Simulation summary

With r²SCAN, we obtain for neutral Vac$_{Sc}$ in AlInN$_3$Sc (space group P$\bar{3}$m1, trigonal) (48-atom cell) a mean outward relaxation of the nearest neighbours around the defect of 0.105 Å and a displacement d$_{max}$ of the most displaced host atom of 0.123 Å.
Calculations on a neutral Mo vacancy in MoSeTe (space group P63mc) (24-atom cell) with rev-vdW-DF2 yield a mean outward relaxation of the nearest neighbours around the defect of -0.048 Å and a displacement d$_{max}$ of the most displaced host atom of 0.092 Å.
With LDA, we obtain for neutral Vac$_{Sr}$ in strontium monoselenide (space group Fm$\bar{3}$m, cubic) (32-atom cell) a mean outward relaxation of the nearest neighbours around the defect of 0.074 Å and a displacement d$_{max}$ of the most displaced host atom of 0.074 Å.
With PBE+D3(BJ), we obtain for neutral Vac$_{Se}$ (site 3 of 4) in Se$_8$TaW$_3$ (space group Pmm2, orthorhombic) (24-atom cell) a mean outward relaxation of the nearest neighbours around the defect of -0.131 Å and a displacement d$_{max}$ of the most displaced host atom of 0.161 Å.
Calculations on a neutral W-on-S antisite in 2H-WS2 (space group P63/mmc) (24-atom cell) with rev-vdW-DF2 yield a mean outward relaxation of the nearest neighbours around the defect of -0.074 Å and a displacement d$_{max}$ of the most displaced host atom of 0.089 Å.
With PBE, we obtain for the neutral point defect In_Ga in In2GaAlP4 (space group Pmm2, No. 25) (32-atom simulation cell) a mean outward relaxation of the nearest neighbours around the defect of 0.143 Å and a displacement d$_{max}$ of the most displaced host atom of 0.144 Å.
Calculations on neutral Vac$_{Ge}$ (site 4 of 5) in ordered Sn$_{0.375}$Ge$_{0.625}$ (space group R3m, rhombohedral) (32-atom cell) with PBEsol yield a mean outward relaxation of the nearest neighbours around the defect of -0.511 Å and a displacement d$_{max}$ of the most displaced host atom of 1.903 Å.
With PBEsol, we obtain for neutral Vac$_{Sn}$ (site 2 of 2) in ordered Sn$_{0.75}$Ge$_{0.25}$O$_2$ (space group Cmmm, orthorhombic) (24-atom cell) a mean outward relaxation of the nearest neighbours around the defect of 0.097 Å and a displacement d$_{max}$ of the most displaced host atom of 0.151 Å.
Calculations on neutral Vac$_{N}$ (site 4 of 6) in AlB$_4$GaN$_6$ (space group Cm, monoclinic) (36-atom cell) with r²SCAN yield a mean outward relaxation of the nearest neighbours around the defect of 0.175 Å and a displacement d$_{max}$ of the most displaced host atom of 0.573 Å.
With rev-vdW-DF2, we obtain for neutral Se$_{Mo}$ in MoNbS$_2$Se$_2$ (space group P$\bar{6}$m2, hexagonal) (24-atom cell) a mean outward relaxation of the nearest neighbours around the defect of 0.229 Å and a displacement d$_{max}$ of the most displaced host atom of 0.578 Å.
With PBEsol, we obtain for neutral Ni$_{Co}$ in CoNiSi$_6$Ti (space group P3m1, trigonal) (36-atom cell) a mean outward relaxation of the nearest neighbours around the defect of 0.025 Å and a displacement d$_{max}$ of the most displaced host atom of 0.030 Å.
Calculations on neutral Vac$_{Na}$ (site 3 of 4) in AuCuNa$_6$O$_4$ (space group Cmmm, orthorhombic) (48-atom cell) with PBE yield a mean outward relaxation of the nearest neighbours around the defect of 0.151 Å and a displacement d$_{max}$ of the most displaced host atom of 0.406 Å.
With PBE, we obtain for a neutral Cu vacancy (next to 8 Al and 2 Cu) in RhCu3Al8 (space group C2) (36-atom cell) a mean outward relaxation of the nearest neighbours around the defect of -0.052 Å and a displacement d$_{max}$ of the most displaced host atom of 0.114 Å.
Calculations on a neutral Mg-on-Ag antisite in Mg4Ag3Au (space group Im-3m) (64-atom cell) with r²SCAN yield a mean outward relaxation of the nearest neighbours around the defect of 0.084 Å and a displacement d$_{max}$ of the most displaced host atom of 0.153 Å.
With PBE, we obtain for neutral Mo$_{Ti}$ in MoN$_2$Ti (space group P$\bar{6}$m2, hexagonal) (36-atom cell) a mean outward relaxation of the nearest neighbours around the defect of -0.004 Å and a displacement d$_{max}$ of the most displaced host atom of 0.025 Å.
With LDA, we obtain for neutral Hf$_{Al}$ (site 1 of 4) in Al$_4$C$_5$HfZr (space group R3m, rhombohedral) (33-atom cell) a mean outward relaxation of the nearest neighbours around the defect of 0.072 Å and a displacement d$_{max}$ of the most displaced host atom of 0.183 Å.
Calculations on neutral Vac$_{Zn}$ (4-fold site) in zinc metasilicate (space group Cm, monoclinic) (40-atom cell) with PBE (remark: doubtful: the cells may differ in a second way, such as a distortion that only some of them made, so their differences needn't come from the stated change) yield a mean outward relaxation of the nearest neighbours around the defect of -0.144 Å and a displacement d$_{max}$ of the most displaced host atom of 0.711 Å.
With PBEsol, we obtain for neutral Ga$_{P}$ in Ga$_2$NP (space group P3m1, trigonal) (36-atom cell) a mean outward relaxation of the nearest neighbours around the defect of 0.062 Å and a displacement d$_{max}$ of the most displaced host atom of 0.157 Å.
Calculations on neutral Vac$_{In}$ (site 2 of 4) in AsGa$_3$In$_4$P$_6$ (space group Cm, monoclinic) (28-atom cell) with r²SCAN yield a mean outward relaxation of the nearest neighbours around the defect of -0.155 Å and a displacement d$_{max}$ of the most displaced host atom of 0.194 Å.
Calculations on a neutral Nb-on-Li antisite in ferroelectric LiNbO3 (space group R3c) (40-atom cell) with r²SCAN yield a mean outward relaxation of the nearest neighbours around the defect of -0.001 Å and a displacement d$_{max}$ of the most displaced host atom of 0.131 Å.
With PBEsol, we obtain for neutral Vac$_{O}$ (4-fold site) in tetragonal strontium titanium trioxide (space group I4/mcm, tetragonal) (40-atom cell) a mean outward relaxation of the nearest neighbours around the defect of 0.092 Å and a displacement d$_{max}$ of the most displaced host atom of 0.228 Å.
Calculations on neutral Vac$_{Li}$ (6-fold site) in AgF$_5$Li$_4$ (space group C2/m, monoclinic) (30-atom cell) with PBEsol yield a mean outward relaxation of the nearest neighbours around the defect of 0.214 Å and a displacement d$_{max}$ of the most displaced host atom of 0.511 Å.
With PBEsol, we obtain for neutral Vac$_{Mg}$ in CdMgS$_4$Zn$_2$ (space group P3m1, trigonal) (32-atom cell) a mean outward relaxation of the nearest neighbours around the defect of -0.069 Å and a displacement d$_{max}$ of the most displaced host atom of 0.078 Å.
Calculations on neutral Vac$_{Ti}$ (site 3 of 3) in NbSi$_4$Ti$_3$ (space group Pmmm, orthorhombic) (under -1.2% of biaxial strain in the (001) plane (on the ordered crystal's own axes), 32-atom cell) with PBEsol yield a mean outward relaxation of the nearest neighbours around the defect of -0.070 Å and a displacement d$_{max}$ of the most displaced host atom of 0.148 Å.
Calculations on neutral Ti$_{Hf}$ in CHfOTi (space group R3m, rhombohedral) (28-atom cell) with r²SCAN yield a mean outward relaxation of the nearest neighbours around the defect of -0.021 Å and a displacement d$_{max}$ of the most displaced host atom of 0.025 Å.
Calculations on neutral Vac$_{P}$ (next to 3 Mo, 2 Ta and 1 W) in Mo$_2$P$_4$TaW (space group Amm2, orthorhombic) (24-atom cell) with PBEsol yield a mean outward relaxation of the nearest neighbours around the defect of 0.009 Å and a displacement d$_{max}$ of the most displaced host atom of 0.060 Å.
Calculations on neutral S$_{Se}$ (site 3 of 5) in Cd$_6$SSe$_5$ (space group P3m1, trigonal) (36-atom cell) with PBEsol yield a mean outward relaxation of the nearest neighbours around the defect of -0.088 Å and a displacement d$_{max}$ of the most displaced host atom of 0.102 Å.
Calculations on neutral Sb$_{As}$ (site 2 of 2) in Al$_3$AsSb$_2$ (space group P3m1, trigonal) (48-atom cell) with PBE yield a mean outward relaxation of the nearest neighbours around the defect of 0.127 Å and a displacement d$_{max}$ of the most displaced host atom of 0.173 Å.
Calculations on neutral Vac$_{Sn}$ in ordered Sn$_{0.125}$Si$_{0.375}$Ge$_{0.5}$ (space group P$\bar{4}$3m, cubic) (32-atom cell) with r²SCAN yield a mean outward relaxation of the nearest neighbours around the defect of -0.264 Å and a displacement d$_{max}$ of the most displaced host atom of 0.264 Å.
With PBE, we obtain for neutral Vac$_{In}$ (next to 2 As and 2 P) in As$_2$In$_4$PSb (space group Pmm2, orthorhombic) (32-atom cell) a mean outward relaxation of the nearest neighbours around the defect of -0.228 Å and a displacement d$_{max}$ of the most displaced host atom of 0.304 Å.
Calculations on a neutral Cl vacancy in hexagonal LaCl3 (space group P63/m) (24-atom cell) with r²SCAN yield a mean outward relaxation of the nearest neighbours around the defect of 0.051 Å and a displacement d$_{max}$ of the most displaced host atom of 0.141 Å.
Calculations on neutral Vac$_{S}$ (next to 4 Cd and 2 Pb) in Cd$_4$PbS$_5$ (space group C2/m, monoclinic) (30-atom cell) with PBEsol yield a mean outward relaxation of the nearest neighbours around the defect of -0.071 Å and a displacement d$_{max}$ of the most displaced host atom of 0.308 Å.